First-principles data

We ran r2SCAN+rVV10 on the reaction O-H* + Ge2H6 → O-GeH3* + GeH4 on non-crystalline SiO₂ with 4.1 surface OH groups per square nanometer (1.45 nm² supercell) (remark: this method missed its lab check on barriers; one patch of a glass that a learned potential made; the slab has a lower form) and found that its surface reaction barrier starting from the adsorbed state is 2.10 eV and its transition-state energy referenced to the reactants at infinite separation is 1.57 eV.

When the reaction Si-H* + RuO4 → Si-(RuO4·H)* on Si(100)-(2×1) with H-Si-Si-H surface dimers (one H per dimer atom) (1.18 nm² supercell) is calculated with rev-vdW-DF2//r2SCAN+rVV10 (remark: r2SCAN+rVV10 missed its lab check on barriers; a lower path may exist; a lower, reacted state exists; an electron probably moves on adsorption), the surface reaction barrier starting from the adsorbed state is 0.07 eV.